First-principles data

formula	system	functional	remark	result
gaseous SeCl(NHtBu)	name: (tert-butylamido)chloroselenium	r2SCAN-D4//ωB97X-D3(BJ)	not checked against measurements; the ion is at best metastable	adiabatic ionization energy 7.91 eV
gaseous AsMe2(NiPr2)	name: (diisopropylamino)dimethylarsine	PBE0-D3(BJ)//ωB97X-D3(BJ)	not checked against measurements; the ion is at best metastable	adiabatic ionization energy 6.92 eV
gaseous Cr(CO)4(OH2)	name: aquatetracarbonylchromium	r2SCAN-D4//ωB97X-D3(BJ)	not checked against measurements; the double hybrid and the other functionals disagree; a ground state's spin is unsure	adiabatic ionization energy 7.58 eV
gaseous Co(CO)(NO)(CNMe)	name: carbonyl(methyl isocyanide)(nitrosyl)cobalt	CCSD(T)//ωB97X-D3(BJ)	not checked against measurements	adiabatic ionization energy 6.69 eV; vertical electron affinity 0.38 eV; adiabatic electron affinity 1.24 eV; anion vertical detachment energy 2.05 eV
gaseous TeMe(NEt2)	name: (diethylamido)(methyl)tellurium	PBE0-D3(BJ)//ωB97X-D3(BJ)	not checked against measurements; the ion is at best metastable	adiabatic ionization energy 6.83 eV
gaseous Y(OH)(OEt)	name: ethoxo(hydroxo)yttrium	ωB97M-V//ωB97X-D3(BJ)	not checked against measurements	adiabatic ionization energy 5.45 eV
gaseous CrO2H(NMe2)	name: (dimethylamido)hydridodioxochromium	PBE0-D3(BJ)//ωB97X-D3(BJ)	not checked against measurements; the double hybrid and the other functionals disagree	adiabatic ionization energy (the cation is rearranged) 6.56 eV; vertical electron affinity 1.48 eV; adiabatic electron affinity 2.10 eV; anion vertical detachment energy 2.87 eV
gaseous MnCp(CO)2(N2)	name: dicarbonyl(cyclopentadienyl)(dinitrogen)manganese	ωB97M-V//ωB97X-D3(BJ)	not checked against measurements; the double hybrid and the other functionals disagree	adiabatic ionization energy 6.91 eV; adiabatic electron affinity (the anion is in loosely held pieces) 0.48 eV
gaseous FeBr2(CO)2	name: dibromodicarbonyliron	CCSD(T)//ωB97X-D3(BJ)	not checked against measurements; a ground state's spin is unsure	adiabatic ionization energy 8.70 eV
gaseous Nb(OH)(OiPr)2	name: hydroxodiisopropoxoniobium	ωB97M-V//ωB97X-D3(BJ)	not checked against measurements; a ground state's spin is unsure	adiabatic ionization energy 5.74 eV
gaseous MnH(CO)4	name: tetracarbonylhydridomanganese	CCSD(T)//ωB97X-D3(BJ)	not checked against measurements; a large triples correction; a ground state's spin is unsure	adiabatic ionization energy 8.32 eV
gaseous NMe2	name: dimethylaminyl radical	CCSD(T)//ωB97X-D3(BJ)	not checked against measurements	adiabatic ionization energy (the cation is rearranged) 5.73 eV
gaseous Se(OSiMe3)	name: (trimethylsiloxo)selenium	ωB97M-V//ωB97X-D3(BJ)	not checked against measurements	adiabatic ionization energy 8.06 eV
gaseous Ti(CH2tBu)Cl3	name: trichloro(neopentyl)titanium	B2GP-PLYP-D3(BJ)//ωB97X-D3(BJ)	not checked against measurements; the ion is at best metastable	adiabatic ionization energy 8.94 eV
gaseous SnCl2(hfac)	name: dichloro(hexafluoroacetylacetonato)tin	ωB97M-V//ωB97X-D3(BJ)	not checked against measurements	adiabatic ionization energy 7.50 eV
gaseous W(CO)5(PMe3)	name: pentacarbonyl(trimethylphosphine)tungsten	ωB97M-V//ωB97X-D3(BJ)	not checked against measurements; far from the other functionals	adiabatic ionization energy 7.16 eV
gaseous Ag(dmae)	name: (2-dimethylaminoethoxo)silver	CCSD(T)//ωB97X-D3(BJ)	not checked against measurements; the ion is at best metastable	adiabatic ionization energy 7.32 eV